DFT results

## trigonal ZrAs2O6F2 in P-3m1
evGW@r2SCAN results
calculated minimum direct energy gap: 7.954 eV

## monoclinic Ga2Se2S in Cm
r2SCAN+rVV10 results
calculated minimum direct energy gap: 1.407 eV

## cubic Be3HgTe4 in P-43m, under biaxial strain of -1.5% in the (110) plane
B3PW91 results
calculated minimum direct energy gap: 2.055 eV

## tetragonal gallium vanadate in I-4, at 6 GPa
HSE06 results
calculated minimum direct energy gap: 5.019 eV

## tetragonal Ga2AlNP2 in I-4m2, -3.6% biaxial (001) strain at constant perpendicular cell length
SCAN0 results
calculated minimum direct energy gap: 2.299 eV

## hexagonal CsScS2 in P63/mmc, at 6 GPa
HSE06 results
calculated minimum direct energy gap: 3.546 eV

## trigonal Ga5AlP4As2 in P3m1, [11-20] axis strained uniaxially by -2%
M06-SX results
calculated minimum direct energy gap: 1.753 eV

## trigonal Rb2AgRhH6 in P-3m1
r²SCAN results
calculated minimum direct energy gap: 2.659 eV

## triclinic BaAu2SiTe3Se in P1
evGW0@r2SCAN results
calculated minimum direct energy gap: 1.654 eV

## 1T-GeS2 in P-3m1
HSE06+D3(BJ) results
calculated minimum direct energy gap: 2.081 eV

## Pb3Zn2S5 in C2/m
PBE0 results
calculated minimum direct energy gap: 1.608 eV

## orthorhombic BaSrCaAs2 in Cmc21
LC-ωPBE results
calculated minimum direct energy gap: 6.381 eV